First-principles data

V3W5 (Im-3m), +1.2% uniaxial strain along [111] by MACE-MPA-0 (machine-learned potential) => volume 15.2 Å³/atom